Relaxed structures from a DFT study of one impact of a neutral 25 eV Ne atom on Si(100)-(2×1), with one Br on each dimer atom; incident along the normal, aimed at a point 0.1 Å from the highest Si atom, on a line that passes 0.77 Å from Br 2.1 Å above the top and 0.10 Å from Si at the top

They can include metastable forms, forms that only their symmetry keeps from distorting, and reference structures, such as a clean host or a free molecule. Many lattices were held, and may come from another functional. Learned potentials proposed many of the starting structures, and made any amorphous part.

A slab after an impact (16 Br, 32 H and 144 Si atoms), relaxed in r2SCAN with the first 64 atoms held:
192
Lattice="10.8715 10.8715 0 -10.8715 10.8715 0 0 0 27.7" pbc="T T F"
H 0.806 0.806 2.004
H 1.912 1.912 2.004
H -1.914 3.522 2
H 3.524 3.524 2.004
H -0.804 4.632 2
H 4.63 4.63 2.004
H -4.63 6.241 2.004
H 0.804 6.24 2
H 6.242 6.242 2.004
H -3.524 7.348 2.004
H 1.914 7.349 2
H 7.348 7.348 2.004
H -7.35 8.958 2
H -1.912 8.959 2.004
H 3.522 8.958 2
H 8.959 8.959 2.004
H -6.24 10.067 2
H -0.806 10.066 2.004
H 4.632 10.067 2
H 10.066 10.066 2.004
H -4.632 11.676 2
H 0.806 11.677 2.004
H 6.24 11.676 2
H -3.522 12.785 2
H 1.912 12.784 2.004
H 7.349 12.785 2
H -1.914 14.394 2
H 3.524 14.395 2.004
H -0.804 15.503 2
H 4.63 15.502 2.004
H 0.804 17.111 2
H 1.914 18.221 2
Si 0 0 2.927
Si -2.718 2.718 2.927
Si 2.718 2.718 2.927
Si -5.436 5.436 2.927
Si 0 5.436 2.927
Si 5.436 5.436 2.927
Si -8.154 8.154 2.927
Si -2.718 8.154 2.927
Si 2.718 8.154 2.927
Si 8.154 8.154 2.927
Si -5.436 10.872 2.927
Si 0 10.872 2.927
Si 5.436 10.872 2.927
Si -2.718 13.589 2.927
Si 2.718 13.589 2.927
Si 0 16.307 2.927
Si -1.359 1.359 4.286
Si -4.077 4.077 4.286
Si 1.359 4.077 4.286
Si -6.795 6.795 4.286
Si -1.359 6.795 4.286
Si 4.077 6.795 4.286
Si -9.513 9.513 4.286
Si -4.077 9.513 4.286
Si 1.359 9.513 4.286
Si 6.795 9.513 4.286
Si -6.795 12.231 4.286
Si -1.359 12.231 4.286
Si 4.077 12.231 4.286
Si -4.077 14.948 4.286
Si 1.359 14.948 4.286
Si -1.359 17.666 4.286
Si -2.716 5.435 5.622
Si 0.001 8.153 5.624
Si -8.152 10.872 5.625
Si 2.715 10.872 5.623
Si 8.163 10.857 5.638
Si -5.437 13.591 5.624
Si 5.44 13.585 5.618
Si -2.723 16.314 5.618
Si 2.717 16.308 5.646
Si 0.008 19.022 5.622
Si 0.003 2.718 5.65
Si 2.716 5.437 5.652
Si -5.436 8.156 5.651
Si 5.429 8.155 5.651
Si -2.719 10.874 5.651
Si -0.003 13.591 5.65
Si -1.375 4.091 6.988
Si -4.058 6.782 6.984
Si 1.334 6.805 6.995
Si -6.795 9.541 6.998
Si -1.34 9.502 6.986
Si 4.04 9.516 6.993
Si -9.492 12.217 6.992
Si 1.368 12.214 6.989
Si 6.777 12.215 6.96
Si -4.089 12.254 6.993
Si -6.778 14.935 6.989
Si 4.087 14.93 6.975
Si -1.377 14.976 6.981
Si -4.064 17.655 6.986
Si 1.366 17.697 6.993
Si -1.336 20.361 6.987
Si -2.679 8.126 8.338
Si -10.832 10.832 8.339
Si 5.402 10.885 8.325
Si -8.124 13.567 8.346
Si -2.757 13.643 8.343
Si 2.741 13.564 8.334
Si 8.143 13.557 8.296
Si -5.421 16.299 8.34
Si 5.47 16.266 8.322
Si -0.033 16.363 8.321
Si -2.701 19.007 8.341
Si -0.029 5.458 8.356
Si -8.147 8.192 8.366
Si 2.664 8.179 8.361
Si -5.453 10.911 8.363
Si 0.019 10.85 8.351
Si 1.361 4.07 9.619
Si -6.735 6.801 9.629
Si 4.056 6.795 9.62
Si -4.022 9.542 9.614
Si 6.777 9.513 9.613
Si 9.525 12.206 9.604
Si -1.355 12.268 9.6
Si 1.363 14.989 9.567
Si 6.777 14.859 9.694
Si -1.376 6.795 9.793
Si -9.492 9.525 9.799
Si 1.314 9.503 9.809
Si -6.789 12.244 9.801
Si 4.064 12.206 9.759
Si -4.096 14.972 9.785
Si -1.363 17.683 9.775
Si 0.007 2.698 10.923
Si 2.68 5.458 10.944
Si 5.406 8.164 10.934
Si 8.144 10.872 10.921
Si 0.004 13.651 10.895
Si 2.718 16.335 10.903
Si -5.345 8.185 10.966
Si -2.711 10.935 10.952
Si -2.691 5.273 11.051
Si 5.432 13.549 11.141
Si -0.023 8.131 11.238
Si -8.154 10.902 11.206
Si 2.716 10.855 11.16
Si -5.479 13.648 11.195
Si -2.736 16.339 11.166
Si -0.012 19.049 11.167
Si -4.259 6.522 12.244
Si 1.331 12.362 12.327
Si 3.961 14.962 12.341
Si -1.206 4.031 12.398
Si 6.699 6.874 12.412
Si -6.705 9.435 12.407
Si 4.11 9.434 12.443
Si 9.433 9.594 12.415
Si -1.362 9.717 12.444
Si -4.01 12.242 12.416
Si 6.86 12.162 12.418
Si -1.294 14.925 12.396
Si 1.418 17.62 12.388
Si 1.299 1.474 12.466
Si 3.931 4.16 12.457
Si 1.341 6.639 12.454
Si -0.513 0.52 13.612
Si -2.2 2.253 13.574
Si 4.902 5.95 13.61
Si 3.152 7.618 13.609
Si 7.635 8.664 13.613
Si 5.923 10.367 13.618
Si -5.037 10.514 13.65
Si -0.408 11.506 13.577
Si -2.19 13.136 13.629
Si 2.198 14.113 13.591
Si 0.507 15.827 13.601
Si 4.814 16.72 13.589
Si 3.214 18.517 13.601
Si 2.04 3.384 13.668
Si 0.32 5.065 13.888
Br -2.764 6.961 14.098
Si -3.003 9.31 14.092
Br 0.416 10.982 15.573
Br -5.864 11.247 15.566
Br -2.651 2.847 15.679
Br 2.64 8.014 15.745
Br -8.13 8.154 15.709
Br 8.153 8.152 15.713
Br 5.427 10.879 15.726
Br 10.861 10.867 15.716
Br -2.692 13.594 15.746
Br 2.809 13.667 15.676
Br -5.411 16.3 15.701
Br 0.003 16.332 15.706
Br 5.392 16.292 15.69
Br 2.541 2.908 15.809
Br -2.668 9.59 16.259
